We ran r2SCAN meta-GGA on PuSe (R-3m, rhombohedral) and found that its Pu–Se nearest-neighbor distance is 2.95 Å.

We ran r2SCAN meta-GGA on Cu2Ir7La3 (R-3m, rhombohedral) and found that its imaginary part of the interband dielectric function at 0.5 eV is 72, its imaginary part of the interband dielectric function at 0.75 eV is 70, its imaginary part of the interband dielectric function at 1 eV is 59, its imaginary part of the interband dielectric function at 1.25 eV is 51, its imaginary part of the interband dielectric function at 1.5 eV is 45 and its imaginary part of the interband dielectric function at 2 eV is 27.

When Sn4AlAg3Sr2 (P-4m2, tetragonal) is calculated with r2SCAN meta-GGA, the DOS at E_F with SOC is 0.28 per eV per atom.

When ReTe2Cl12 (P-1, triclinic) is calculated with r2SCAN+rVV10, the shear modulus is 6.5 GPa, the elastic modulus (E) is 17.1 GPa, the negative ratio of transverse to axial strain is 0.31, the ρ_calc is 3.56 g/cm3, the hydrostatic bulk modulus is 14.5 GPa and the universal anisotropic index is 1.7.

We ran r2SCAN meta-GGA on RhNb6Sb (Pm-3, cubic) and found that its mean atoms-in-molecules (AIM) charge on Nb is 0.47 e, its mean atoms-in-molecules (AIM) charge on Rh is -1.61 e and its mean atoms-in-molecules (AIM) charge on Sb is -1.21 e.

We ran r2SCAN+rVV10 on LaPtSb (P63mc) and found that its volume-normalized absorption cross section of a small nanosphere in water (400–700 nm) is 14 μm²/μm³ and its volume-normalized absorption cross section of a small nanosphere in water (700–1350 nm) is 3.4 μm²/μm³.

We ran r2SCAN shifted to the HSE06 gap+SOC on K2UOSe3 (Immm) and found that its refractive index at 589 nm for light polarized along a is 2.34, its refractive index n_b at 589 nm is 2.83 and its refractive index n in the crystallographic c direction at λ = 589 nm is 3.02.

When ThRb2Si3O9 (P63/m, hexagonal) is calculated with r2SCAN meta-GGA, the average Bader volume of Rb is 27.7 Å³, the average Bader volume of Th is 18.4 Å³, the average Bader volume of Si is 2.8 Å³ and the average Bader volume of O is 18.2 Å³.

When RuMgSi (P4/nmm, tetragonal) is calculated with r2SCAN meta-GGA, the Ru 4d partial density of states at the Fermi level per eV per Ru atom is 0.68 and the Si 3p partial density of states at the Fermi level per eV per Si atom is 0.31.

When Al2Cu4MgSc (P4/mmm, tetragonal) is calculated with r2SCAN meta-GGA, the imaginary part of the interband dielectric function at 3 eV is 11 and the imaginary part of the interband dielectric function at 5 eV is 7.4.

When Ga2Zn2Ca (I4/mmm, tetragonal) is calculated with r2SCAN meta-GGA, the formation energy is -0.4 eV per atom.

When In7AuCa2 (P-4m2, tetragonal) is calculated with r2SCAN meta-GGA, the electric field gradient V_zz at Ca is 0.90 ×10²¹ V/m², the EFG asymmetry parameter η at the Ca site is 0.57, the Ca NQCC (absolute value) is 0.887 MHz and the max. NQR freq. (Ca) is 0.184 MHz.